{"formula": "4H-SiC", "sg": "P63mc", "case": "C on Si's site next to vanadium (V, which isn't a vacancy) on Si's site, in its lowest form at each charge", "xc": "HSE", "remark": "its two charges lie on unlike sites or axes; not checked against measurements", "(0/1+) level relative to the valence band maximum [eV]": 0.91, "pressure coefficient of ε(+1/0) − E_V [meV/GPa]": 10, "d(E_C − E_T)/dp, +1/0 level [meV/GPa]": -8}
{"formula": "bare Mo(110) surface", "case": "one impact of a neutral 50 eV Ar atom, incident angle 75° (0° = normal), undeflected path 1.83 Å from one Mo and 1.43 Å from a second, both in the top layer, sample at 0 K, depths referenced to the topmost host atom, negative outward", "xc": "r2SCAN molecular dynamics", "remark": "one trajectory, not a mean", "net potential-energy increase ΔE_p after 153.8 fs [eV]": 0.78, "net potential-energy increase ΔE_p after 199 fs [eV]": 0.38}
{"formula": "θ-aluminium oxide", "sg": "C2/m, monoclinic", "case": "N_O-V_Al complex, charge +1, spin 1/2, on the Al site with 4 O at a mean 1.77 Å and the O site with 3 Al at a mean 1.83 Å, about C1 symmetry, nucleus: O with 3 Al at 1.74 to 1.90 Å, 2.63 Å from the atom with the most spin", "xc": "DD-PBE0 on HSE06 geometries", "Fermi contact hyperfine coupling a_iso of ¹⁷O [MHz]": -8.25, "¹⁷O anisotropic hfi parameter (A∥ − a)/2 [MHz]": -2.98, "oxygen-17 quadrupole coupling constant (QCC) [MHz]": 3.17, "spin-up minus spin-down electron count in the atom's Voronoi cell [electrons]": 0.015}
{"formula": "reaction Me-amd* → CH3CNCH3* + CH3N* on Al-terminated Ni2Al3(10-11)", "case": "Me-amd: N,N'-dimethylacetamidinate", "xc": "rev-vdW-DF2", "remark": "this method missed its lab check", "forward barrier E_a,fwd, referenced to the adsorbed reactant [eV]": 0.58}
{"formula": "proton dissociation step [Ni(C3H4N2)2(H2O)4]^2+ <=> [Ni(C3H4N2)2(OH)(H2O)3]^+ + H^+ in water", "case": "ligand, in any protonation state: pyrazole", "xc": "LC-ωPBE-D3(BJ)/SMD//B3LYP-D4 with no outer waters and a literature proton hydration energy", "remark": "the same calculation in ωB97M-V/SMD missed its lab check; the method's mean absolute error on like measurements is 4.1 log units", "pK_a at 25 °C": 11.0}
{"formula": "bare wurtzite ZnO(10-10)", "case": "Si atom (in Cl3Si; bonded to 3 Cl, and to O of the surface) of the adsorbed product of the step Si2Cl6 → SiCl3* + SiCl3* (SiCl3 = trichlorosilyl), coverage 0.75 per nm²", "xc": "r2SCAN ΔSCF on r2SCAN+rVV10 geometries", "remark": "its lab check passed, but had no case like this; the product may have lower forms", "E_B(Si 2p3/2) (adsorbate-free surface E_vac = 0, calibrated to one experimental line) [eV]": 108.67}
{"formula": "m-HfO2(-111), bare before treatment, with S on O sites at 0.8 nm⁻²", "case": "recoil ejection of S from the surface, outermost surface S, 3-fold coordinated to Hf, kicked straight out along the normal, lateral cell area 1.31 nm², 0 K", "xc": "r²SCAN", "remark": "not checked against measurements", "unrelaxed binding energy of S (cost of removal as a neutral atom, all atoms fixed) [eV]": 7.88}
{"formula": "gaseous BCl(OMe)", "case": "name: chloro(methoxo)boron", "xc": "binary-encounter-Bethe (BEB) theory on G0W0 levels//ωB97X-D3(BJ)", "remark": "this method missed its lab check", "maximum total ionisation cross section by electron impact [Å²]": 9.74}
{"formula": "gas-phase ligand exchange PtH(MeCp)(CH3)2 + BH3 → PtH2(MeCp)(CH3) + BH2CH3", "xc": "ωB97M-V//ωB97X-D3(BJ)", "remark": "not checked against measurements", "reaction enthalpy ΔH_r (298 K) [kJ mol⁻¹]": -78.9, "Gibbs free energy of the products relative to the reactants at 100 °C and 1 bar [kJ mol⁻¹]": -85.6, "Gibbs free energy of the products relative to the reactants at 200 °C and 1 bar [kJ mol⁻¹]": -87.6, "Gibbs free energy of the products relative to the reactants at 300 °C and 1 bar [kJ mol⁻¹]": -89.6, "Gibbs free energy of the products relative to the reactants at 400 °C and 1 bar [kJ mol⁻¹]": -91.7}
{"formula": "diamond(100)-(2×1), with one H on each dimer atom", "case": "etch step (*C)2(*CH)CH + NF2(g) → (*C)2(*CH)C• + NHF2(g) (NF2• taking H), 1.01 nm² cell", "xc": "RPBE//r2SCAN+rVV10", "remark": "r2SCAN+rVV10 missed its lab check on barriers; semilocal DFT tends to lower or remove radicals' barriers; the product is barely a minimum", "reverse barrier from the adsorbed products [eV]": 0.02}
{"formula": "Co(tmeda)Cl2 adsorbed on Si-terminated CoSi2(111)", "case": "tmeda: tetramethylethylenediamine", "xc": "rev-vdW-DF2", "remark": "this method missed its lab check on binding energies; some starts fell apart, so it may be short-lived", "adsorption free energy in the harmonic approximation at 200 °C and 10 Pa [eV]": -0.82, "adsorption free energy in the harmonic approximation at 300 °C and 10 Pa [eV]": -0.51, "adsorption free energy in the harmonic approximation at 400 °C and 10 Pa [eV]": -0.21}
{"formula": "amorphous In-Ga-Zn-O (In:Ga:Zn = 2:1:2)", "case": "In atom (with a share of the trapped electrons; neighbours O at 2.11, 2.17, 2.22 and 2.31 Å; nearest metal In at 2.84 Å; 2.1 Å from the defect) at an O vacancy with one H 2.9 Å away (charge -1; as H on metal; the missing O was bonded to 2 Ga and 1 Zn; the metals nearest to the vacant site are In at 2.1 Å, In at 2.1 Å, Zn at 2.2 Å, Zn at 3.3 Å and Ga at 3.4 Å)", "xc": "r²SCAN", "remark": "a learned potential made the glass; it may ionize in a larger cell; metals trap two of the electrons, and in HSE06 such forms are almost never as stable as charge +1; includes a lasting rearrangement of the glass", "change in atomic-sphere s occupancy Δn_s (same atom, with the defect minus without)": 0.09}